Calculated properties

Compound  Space group  Method  Remark  ΔE_f [eV/atom]
GdRu2Ge2  I4/mmm  r2SCAN meta-GGA  -  -0.69
PtNiGe2  Pmc21  WC  doubtful: it includes the strain energy of another functional's geometry  -0.43
ZrTaN₂  P-6  PET-OMAD-S (machine-learned potential)  -  -1.51
TaAlCa₂O₆  P4/mmm  r²SCAN+D3(BJ)  -  -3.32